Task: estimate the r2SCAN+rVV10 with HSE06 band edges result for F_{Te} in orthorhombic CuYCaTeSe₂ (Cmcm) (in the growth that favours it most) (remark: further charges may be stable).
Answer: E_form at the VBM (q = +1) 1.78 eV and E_form at the VBM (q = -1) 3.61 eV

Task: estimate the r2SCAN with HSE06 band edges result for Va_{O} in monoclinic TaLi₅O₅ (C2/m) (site 4i at 0.16 0 0.82, in the growth that favours it most).
Answer: E_form at the VBM (q = +2) -6.42 eV, E_form at the VBM (q = +1) -2.67 eV, E_form at the VBM (q = 0) 1.81 eV, E_form at the VBM (q = -1) 6.76 eV and E_form at the VBM (q = -2) 12.84 eV

Task: estimate the r2SCAN+rVV10 with HSE06 band edges result for O_{As} in cubic AlIn₃As₄ (P4̄3m) (in the growth that favours it most) (remark: further charges may be stable).
Answer: E_form at the VBM (q = +1) 2.71 eV, E_form at the VBM (q = 0) 3.53 eV, E_form at the VBM (q = -1) 4.22 eV and E_form at the VBM (q = -2) 6.16 eV

Task: estimate the r2SCAN+rVV10 with HSE06 band edges result for Sr vacancy in SrCa2P2 (P-3m1) (in the growth that favours it most) (remark: further charges may be stable).
Answer: E_form at the VBM (q = -1) 3.85 eV and E_form at the VBM (q = -2) 4.44 eV

Task: estimate the r2SCAN with HSE06 band edges result for Co_{Ga} in CuAu-ordered AlGaAs₂ (in the growth that favours it most).
Answer: E_form at the VBM (q = 0) 1.68 eV, E_form at the VBM (q = -1) 1.90 eV and E_form at the VBM (q = -2) 3.86 eV

Q: What does r2SCAN with HSE06 band edges give for Hf_{Y} in hexagonal yttrium fluoride (P6₃/m) (in the growth that favours it most)?
A: The E_form at the VBM (q = +1) is -6.66 eV, the E_form at the VBM (q = 0) is 1.76 eV, the E_form at the VBM (q = -2) is 20.46 eV and the E_form at the VBM (q = -3) is 30.76 eV.

Q: What does r2SCAN with HSE06 band edges give for Seᵢ in zinc-blende beryllium selenide (in the growth that favours it most)?
A: The E_form at the VBM (q = +2) is 3.20 eV, the E_form at the VBM (q = +1) is 3.50 eV, the E_form at the VBM (q = 0) is 4.08 eV and the E_form at the VBM (q = -2) is 11.60 eV.

Task: estimate the r2SCAN+rVV10 with HSE06 band edges result for Sr_{Pb} in tetragonal lead(II) oxide (in the growth that favours it most).
Answer: E_form at the VBM (q = 0) 0.71 eV